Simulation summary

CuAlSn2As4 (I-4) by DFT (r2SCAN) -> volume 24.8 A^3/atom